{"compound": "elementary step *Mo((CH3)3CN)(N(CH3)2) → *Mo(N(CH3)2) + *(CH3)3CN over Mo(111)", "method": "harmonic transition-state theory on RPBE//rev-vdW-DF2", "log10(k_1/s⁻¹), forward step, T = 200 °C": -1.4, "log10(k_1/s⁻¹), forward step, T = 300 °C": 1.0, "log10(k_1/s⁻¹), forward step, T = 400 °C": 2.8, "log10 of the backward rate constant in site⁻¹ s⁻¹ at 300 °C and unit coverages": 5.1}